First-principles data

Compound	Method	Remark	Φ_m,eff [eV]
Ba3Rh in contact with a-HfSiO4	r2SCAN	a learned potential made the glass; this method failed a lab check: effective work function on HfO₂	3.689